| formula | space group | case | functional | remark | result |
|---|---|---|---|---|---|
| Pb2STe | P4/mmm, No. 123 | (110) slab, 6.3 Å film | rev-vdW-DF2 | - | electron affinity χ 3.67 eV |
| ScTaS6 | Pm | - | SevenNet-l3i5+D3(BJ) (machine-learned potential) | - | bulk elastic modulus 46 GPa |
| ZrGeO4 | I-4m2 | - | PBE | doubtful: it includes the strain energy of another functional's geometry | E_form -2.41 eV atom⁻¹ |
| Mg4N8Si3Sn | P-4, No. 81 | neutral missing Mg atom (v_Mg) (site 3 of 3), 32-atom cell, from the pure elements | MACE-MPA-0 (machine-learned potential) | - | ΔEf 5.12 eV |
| HfSe2TaTe2 | Pm, No. 6 | nanosheet, 2 layers | PBEsol | doubtful | workfunction 4.50 eV |
| Al3CuIr | P3m1, No. 156 | (11-20) slab, 6.3 Å film | PBE | - | workfunction 4.67 eV |
| CGe3Si | R3m, No. 160 | Sb dopant on a Si site (Sb_Si) (site 1 of 2), 1 in 8 | SevenNet-l3i5 (machine-learned potential) | doubtful: it relaxed to a cell whose proportions differ from the given one's by over 8% | ΔE_sub 0.81 eV |
| AlCScTe | R3m, No. 160 | neutral missing Sc atom (v_Sc), 28-atom cell | PBE | - | M_tot per cell 3 μB; maximum local spin moment 0.279 μB |